First-principles data

With G0W0@ωB97X-D3(BJ)//ωB97X-D3(BJ), we obtain for gaseous B(OEt)2 (name: diethoxoboron) (remark: not checked against measurements) a binding energy of the occupied level numbered 13 from the HOMO, degenerate sets counted once of 17.2 eV, a binding energy of the occupied level numbered 14 from the HOMO, degenerate sets counted once of 18.0 eV, a binding energy of the occupied level numbered 15 from the HOMO, degenerate sets counted once of 21.0 eV, a binding energy of the occupied level numbered 16 from the HOMO, degenerate sets counted once of 24.5 eV, a binding energy of the occupied level numbered 17 from the HOMO, degenerate sets counted once of 31.3 eV and a binding energy of the occupied level numbered 18 from the HOMO, degenerate sets counted once of 32.1 eV.
Calculations on diffusion of the Te_Si-Vac_Si complex in zinc blende SiC (path: the lowest for long-range travel, charge 0) with DFT-PBEsol (remark: depends on the cell's size; not checked against measurements) yield a diffusion barrier of 5.67 eV, a migration volume (positive if pressure raises the barrier) of 12.1 Å3, a strain derivative of the migration barrier for biaxial strain in the (001) plane (tensile positive), minimum over orientations of -358 meV/%, a strain derivative of the migration barrier for biaxial strain in the (001) plane (tensile positive), maximum over orientations of -26 meV/%, a minimum strain derivative of the migration barrier over orientations, uniaxial stress along [110] (tensile strain positive) of -187 meV/% and a highest change in migration barrier per unit tensile strain over all orientations, uniaxial stress along [110] of 60 meV/%.
Calculations on the band of the Hf-O stretch of O bonded to Hf and three Zr (mixed with the Zr-O stretch of O bonded to Hf and three Zr; Zr-O stretch of O bonded to Hf and Zr; one mode per cell) at the reacting site before the step O-HfCl3* + H2O → O-HfCl2(OH)* + HCl (earlier: HfCl4 binds at O-H and loses Cl as HCl) on hydroxylated (-111) surface of monoclinic ZrO2 with 4.5 bridging OH groups per nm² (1.3 nm² cell) with DFT-PBEsol (remark: not checked against measurements; less sure, as it couples to atoms that were held; rough, from few k-points) yield an IR band intensity per simulation cell (sum over both field directions parallel to the surface) of 200 km/mol.
Calculations on an In atom (neighbours O at 2.11, 2.13, 2.20, 2.24, 2.25 and 2.38 Å; nearest metal Ga at 3.04 Å; 3.68 Å from the defect) at interstitial H (charge 0; as a hydroxyl; nearest metals Ga at 2.4 Å, Zn at 2.6 Å, In at 2.7 Å, Ga at 3.2 Å and Zn at 3.2 Å) in underdense amorphous InGaZnO4 of density 4.75 g/cm³ with LAK on r2SCAN geometries (remark: a learned potential made the glass; it may ionize in a larger cell) yield a spin-up minus spin-down s-electron count in the atomic PAW sphere of 0.007 electrons, an on-site p spin magnetisation within the PAW radius of 0.000 electrons and an on-site d spin population (PAW sphere) of 0.001 electrons.
Calculations on the reaction O-SiH2(NEt2)* + OH → O-SiH2(OH)* + NEt2 (ligand's substitution by a radical; following O-H* + SiH2(NEt2)2 → O-SiH2(NEt2)* + HNEt2; the grafted Si is bonded to one O of the surface) on α-cristobalite SiO2(101) terminated by 4.9 non-geminal single silanol groups per nm² (1.63 nm² cell) with RPBE//r2SCAN+rVV10 (remark: not checked against measurements) yield an E(separated products) − E(separated reactants) of -1.90 eV, an E_rxn at the most stable site found (separated products vs. separated reactants) of -2.08 eV, a reaction energy to the adsorbed product state, referenced to the separated reactants, before desorption of -1.90 eV and a desorption energy of the gas-phase product of 0.00 eV.
Calculations on the Ta_Hf-F_O associate in ordered Hf0.5Zr0.5O2 (Pc) (polar orthorhombic phase, Hf and Zr in alternate (001) planes, charge -1, spin 1/2, on the O site with 2 Hf and 2 Zr at a mean 2.19 Å, about C1 symmetry, nucleus: Hf with 7 O at 2.09 to 2.29 Å, 3.32 Å from the atom with the most spin) with PBEsol on HSE06 geometries (remark: this charge is never the stable one) yield a site spin magnetisation (Voronoi-cell integration) of 0.041 electrons.
Calculations on the gas-phase protolysis SiH3N(CH3)2 + (CH3)2NNH2 → SiH2(N(CH3)2)(NHN(CH3)2) + H2 with PBE0-D3(BJ)//ωB97X-D3(BJ) (remark: the same calculation in ωB97M-V missed its lab check on activation energies) yield an enthalpy barrier at 298 K with respect to the free reactants on the singlet potential energy surface of 125.9 kJ/mol.
Calculations on the reaction Ru(acac)2(CO)2* → Ru(CH3C(O)CHC(CH2)O)(acac)(CO)2* + H* on Ru(0001) precovered with 5.0 CH3 per nm² (1.59 nm² cell, acac: acetylacetonate) with RPBE//rev-vdW-DF2 yield a coverage-induced shift of the transition-state energy from its clean-surface value, both relative to the gas phase of 2.02 eV.
Calculations on oxygen ingress at the (100) face of copper (the most weakly bound atom of an adsorbed layer of 5.1 O atoms/nm² (3 per cell), with the others left on the surface, from its most stable site up to 2.15 Å deep to that 2.15 to 4.3 Å deep) with rev-vdW-DF2 (remark: not checked against measurements; not the effective barrier, as the route passes a lower minimum that would trap the atom) yield an energy of the saddle point relative to the starting site, without zero-point energy of 0.90 eV.
Calculations on the recoil ejection of N from the surface of AlN(10-10) with one OH on each top Al and one H on each top N (kick along the outward normal to the N atom, which has 4 N-Al bonds to the surface and lies 3.08 Å below the highest atom, 0.93 nm² cell at 0 K) with PBEsol on r2SCAN geometries (remark: not checked against measurements) yield an E_removal (neutral N to infinite separation, unrelaxed) of 11.78 eV.
With DFT-r2SCAN, we obtain for an O atom (bonded to 2 Ga; to 3 Ga without the defect; 3.16 Å from the defect) at interstitial H (charge -1; as a hydroxyl; nearest metals Ga at 2.4 Å, Ga at 2.4 Å, Ga at 2.9 Å, Ga at 3.3 Å and Ga at 3.4 Å) in glassy Ga2O3 (remark: not checked against measurements; a learned potential made the glass; metals trap two of the electrons; includes a lasting rearrangement of the glass; without the cell's charged background, about 0.2 eV higher per unit of positive charge; with the core hole its sign may differ) an initial-state ΔBE(O 1s) vs. the O mean in the defect-free film of -0.90 eV and an initial-state O 1s core-level binding energy shift relative to the same atom in the defect-free structure of -0.63 eV.
With HISS, we obtain for substitutional W on an Zn site with added H near the amorphous Al2O3/amorphous InGaZn4O7 interface (6.9 Å into the amorphous InGaZn4O7 from interface 1) (remark: one site in one model; not checked against measurements) a reaction energy of passivation with H2 as the atomic reservoir, EF at midgap of amorphous InGaZn4O7 (negative if exothermic) of -0.99 eV.
Calculations on gaseous CoCp(NMe3) (name: (cyclopentadienyl)(trimethylamine)cobalt) with ωB97M-V//ωB97X-D3(BJ) yield a positive-ion energy change on relaxing from the neutral's geometry of -0.07 eV.
With PBEsol on rescaled r2SCAN geometries, we obtain for an extra O atom in amorphous Ni50Ta50 (mean over cells, without zero-point energy) (remark: not checked against measurements; the glass itself settled at a site, which makes this unsure; a most stable site has a host atom moved to another place, and a lower one may have been missed; for H in metallic glasses such barriers are mostly above the measured ones; a learned potential made the glass) an activation energy for diffusion Qd of 2.03 eV.
With HSE06 ΔSCF on r2SCAN+rVV10 geometries, we obtain for a surface Hf atom (bonded to 3 O and 3 F, and to N of the adsorbate; 2.7 Å below the adsorbate-free surface's top heavy atom) beside intact adsorbed HNMe2 on a-HfO2 (6.7 F/nm²) (coverage 0.84 per nm²) (remark: its lab check passed, but had no case like this; one small patch, and a learned potential made the glass; the surface is metastable, as it has a lower form; its calibration, in a metal, may not carry over; a bond of the surface opens; less sure for a transition metal in a compound) a Hf 4f7/2 binding energy (referenced to the vacuum level of the adsorbate-free surface, calibrated to one measured line) of 22.48 eV.
Calculations on P on Ge's site next to P on Si's site in zinc-blende SiGe (F-43m) (an ordered alloy, charge +1, spin 1/2, about C3v symmetry, nucleus: P with 3 Si at 2.30 Å, part of the defect, 2.68 Å from the atom with the most spin) with DFT-HSE06 (remark: the isotropic part lacks core polarization) yield an isotropic component of the phosphorus-31 hyperfine tensor of 875 MHz and a ³¹P dipolar HFC A_dip (A∥ = A_iso + 2A_dip) of 91.6 MHz.
Calculations on P on Si's site with added H near the interface of SiO2 on Si(001) (model 3) (0.3 Å into the Si from interface 1) with TASK (remark: one site in one model; one charge is only metastable; the passivant doesn't stay bonded at the defect; the same calculation in HSE06 missed its lab check) yield a +2/+1 CTL with respect to the VBM of Si of -0.51 eV, a +2/0 CTL with respect to the VBM of Si of -0.90 eV and a +1/0 CTL with respect to the VBM of Si of -1.28 eV.
Calculations on a N_3≡As configuration, As substituting for the dangling-bond Si, near the interface of Si3N4 on the polar Al0.25Ga0.75N faces (5.1 Å into the amorphous Si3N4 from interface 2, the N face, (000-1), of Al0.25Ga0.75N against Si3N4) with DFT-HSE06 (remark: one site in one model) yield a net spin polarization N↑ − N↓ in charge state -1 of 1 Bohr magnetons, a shortest interatomic distance from the As atom to a bonded neighbour, N, charge state -1 of 1.838 angstrom, an atomic charge of As in the intrinsic atomic orbital basis, charge state -1 of 0.65 e and a largest atomic Hirshfeld spin population, on As, charge state -1 of 0.56 Bohr magnetons.
With r2SCAN with HSE06 band edges, we obtain for the point defect Ca_Y in orthorhombic YF3 (Pnma) (remark: a further charge may be stable; this method missed its lab check) a highest stable defect charge state of 0.00 e and a lower limit of the stable charge states of -1 e.
With r2SCAN with half a core hole, we obtain for an O atom (neighbours In at 2.12 Å (which has 5 O), In at 2.18 Å (5 O), In at 2.19 Å (5 O), In at 2.23 Å (6 O); 2.71 Å from the defect) at an O vacancy (charge +2; the missing O was bonded to 2 In, 1 Ga and 1 Zn; nearest metals In at 2.3 Å, In at 2.5 Å, Ga at 2.5 Å, Zn at 2.5 Å and In at 3.3 Å) in amorphous indium gallium zinc oxide with an atomic ratio of In:Ga:Zn = 1:2:1 (remark: such values missed their lab check; a learned potential made the glass) an O K-edge absorption onset shift relative to the same atom without the defect of -0.52 eV and a shift in the center of gravity of the O K-edge absorption relative to the same atom without the defect of -0.17 eV.
With r2SCAN ΔSCF on r2SCAN+rVV10 geometries, we obtain for a C atom (in C2H5Al; bonded to 2 H and Al, and to 3 Ta of the surface) of reacted AlMe3 (split into C2H5Al (on Ta), H (on Ta) and CH3 (on Ta)) on Ta(110) (clean surface) (coverage 0.81 per nm²) (remark: its lab check passed, but had no case like this; other products may be lower) a C 1s core-level binding energy (CLBE, Fermi-level reference, aligned to one measured peak) of 283.40 eV.
Calculations on a Hf atom (bonded to 5 O at 1.93 to 2.19 Å and 1 H at 2.32 Å; bonded to the added H; 1.4 Å into the amorphous HfO2 from the interface) at an O vacancy with added H (charge +1; at the interface) in a stack of non-crystalline HfO2 layer over a non-crystalline SiO2 underlayer with PBEsol ΔSCF on HSE06 geometries (remark: atoms' shifts narrowly missed their lab check; one small model of the interface; the frozen core made Hf's shifts 21% too large in test molecules) yield a Hf 4f core-level shift (CLS) referenced to the same atom in the defect-free cell of 0.42 eV, a Hf 4f ΔBE, initial-state part (with defect minus without, same atom) of 0.45 eV and a screening part of the defect-induced Hf 4f core-level shift (same atom, with vs. without the defect) of -0.03 eV.
Calculations on the reaction HfHCp(NH)Cl* → HfH(NH)Cl* + (Cp)* on Hf/N-terminated HfN(100) with rev-vdW-DF2 (remark: this method missed its lab check; a much lower path may exist) yield an intrinsic activation energy of the surface step, from the adsorbed reactant of 1.58 eV.
Calculations on gaseous Ni(C2H5)I(PF3)3 with ωB97X-D3(BJ) yield a net dipole moment of 3.21 D.
Calculations on a surface N atom (bonded to 5 Ti, and to Ga of the adsorbate; level with the adsorbate-free surface's top heavy atom) beside the adsorbed product of the step GaEt3 → GaEt2* + Et* on clean (100) surface of TiN (coverage 0.86 per nm²) with RPBE ΔSCF on r2SCAN+rVV10 geometries (remark: its lab check passed, but had no case like this; the product may have lower forms) yield a N 1s core-level binding energy (CLBE, Fermi-level reference, aligned to one measured peak) of 397.01 eV and a ΔBE(N 1s) vs. the substrate peak of -0.21 eV.
Calculations on an O vacancy near the a-SiO2/monolayer-MoS2 interface (6.1 Å into the amorphous SiO2 from interface 1, at a site bonded to 2 Si) with HISS (remark: one site in one model; a metastable level in HSE06; the same calculation in HSE06 missed its lab check) yield a (+2/+1) charge transition level above the VBM of monolayer MoS2 of 0.76 eV and a (+1/0) charge transition level above the VBM of monolayer MoS2 of 0.19 eV.
With HSE06 on r2SCAN geometries, we obtain for a Zn atom (bonded to 4 O at 1.91 to 2.00 Å) in amorphous oxide of Ga and Zn in the atomic ratio 1:5 (defect-free, quenched sample 3) (remark: such values missed their lab check; a learned potential made the glass) a zinc-67 quadrupolar coupling C_Q of 24.4 MHz.
Calculations on subsurface interstitial N under the stepped Rh(211) surface (the most weakly bound atom of an adsorbed layer of 9.9 N atoms/nm² (7 per cell), with the others left on the surface, most stable site up to 2.15 Å deep) with r2SCAN+rVV10 on rescaled rev-vdW-DF2 geometries (remark: the same calculation in rev-vdW-DF2 missed its lab check on pure metals; the slab may have a lower magnetic state; a whole plane shifted sideways, so it may depend on the slab's size; reference state: metastable, as a structure with two adatoms bonded lies lower) yield an E_rel with respect to N_ads of 0.10 eV.
With LC-ωPBE-D3(BJ)/SMD//B3LYP-D4 with no outer waters and a literature proton hydration energy, we obtain for the ionization equilibrium [Cd(C2HO4)(H2O)5]⁺ ⇌ H⁺ + [Cd(C2O4)(H2O)4] + H2O in aqueous media (ligand, in any protonation state: oxalate) (remark: the same calculation in ωB97M-V/SMD missed its lab check; the method's mean absolute error on like measurements is 4.1 log units) a pK_a at 25 °C of 0.9.
Calculations on the point defect Os_O in IrO2 (P42/mnm) with DFT-r2SCAN yield a Bader charge on Os of 0.86 e, a local magnetic moment on Os of 0 Bohr magnetons, an Ω_rel of 13.0 Å3, a shortest Os-O interatomic distance of 2.15 angstrom and a shortest Os-Ir interatomic distance of 2.21 angstrom.
Calculations on a Zn atom (bonded to 3 O; to 4 O without the defect; 1.70 Å from the defect) at an O vacancy (charge 0; the missing O was bonded to 1 In and 3 Zn; nearest metals Zn at 1.7 Å, Zn at 1.7 Å, Zn at 1.7 Å, In at 2.5 Å and In at 3.4 Å) in amorphous oxide of In and Zn in the atomic ratio 1:5 with DFT-r2SCAN (remark: not checked against measurements; a learned potential made the glass; with the core hole its sign may differ) yield an initial-state ΔBE(Zn 1s) vs. the Zn mean in the defect-free film of 0.78 eV and an initial-state Zn 1s core-level binding energy shift relative to the same atom in the defect-free structure of 0.95 eV.
Calculations on an ordered monolayer of the carboxylic acid C12H24O2 (R-COOH → RCOO* + H*, R = undecyl, H* on a surface anion) on bare wurtzite ZnO(10-10) (2.98 molecules per nm², 1 per cell) with optB88-vdW on rev-vdW-DF2 geometries (remark: not checked against measurements) yield a per-molecule reaction energy ΔEr (from the uncoated surface and gaseous reactant, ΔEr < 0 favorable) of -3.61 eV.